| Crystal | Space group | Case | Theory | Remark | Electron effective mass m* [m0] |
|---|---|---|---|---|---|
| scandium yttrium aluminum nitride Sc3Y2Al3N8 | Cm | -0.8% biaxial strain in the (010) plane | r2SCAN | - | 0.46 |
| PbFCl-type BaFI | - | -0.75% uniaxial strain along [110] | r2SCAN | - | 0.48 |
| In3GaO6 | R3 | - | PBE | - | 0.15 |
| barium calcium titanium oxide BaCaTi2O6 | Fm-3m | - | PBE | - | 0.55 |
| Ga3SbN4 | Cm | - | r2SCAN | - | 0.36 |
| GeSnSi4N8 | P1 | +2.4% uniaxial strain along [100], other dimensions held | GFN1-xTB (tight binding) | - | 0.71 |
| lead cadmium sulfide PbCdS2 | P3m1 | at 1.5 GPa | GLLB-SC | - | 0.46 |
| Mg5HgS6 | P3m1 | - | PBEsol | - | 0.23 |
| bütschliite C2CaK2O6 | - | -1.5% biaxial strain in the (0001) plane | LDA | - | 0.90 |
| ordered Sc0.6In0.4N | C2/m | - | PBE | - | 0.48 |
| GeSnS2 | P4mm | - | rev-vdW-DF2 | doubtful: the gap is so narrow that the bands may be inverted | 0.29 |
| yttrium monoaluminate | R-3c | - | PBE | - | 1.04 |
| lanthanum zirconium oxide pyrochlore | - | - | SCAN | - | 1.05 |
| ordered CdS0.5Se0.5 | I212121 | -2% biaxial strain in the (001) plane | PBEsol | - | 0.08 |
| Ge2SbScTe5 | P3m1 | - | PBE | - | 0.26 |
| yttrium thallium bromide YTlBr4 | Cmmm | - | MS2 | - | 0.86 |
| ordered Sn0.5Ge0.5O2 | F-43m | - | PBE+U | - | 0.27 |
| barium yttrium niobate | Fm-3m | +1.5% uniaxial strain along [111] | mBJ | doubtful | 0.88 |
| Ag2CO7SiSn | P21/m | - | PBEsol | - | 0.44 |
| lead zirconate titanate 50/50 | I4/m | - | PBEsol | doubtful | 0.78 |
| GeO8Si2Sn | Pm | - | PBEsol | - | 0.33 |
| CaCl2-type CaBr2 | Pnnm | -0.5% uniaxial strain along [010] | GLLB-SC | - | 0.36 |
| ordered Hf0.75Zr0.25Se2 | C2/m | +2% biaxial strain in the (100) plane, other dimensions held | r2SCAN+D3(BJ) | doubtful | 0.57 |
| SnGeSSe | Pmc21 | +2% biaxial strain in the (001) plane, other dimensions held | rev-vdW-DF2 | - | 0.28 |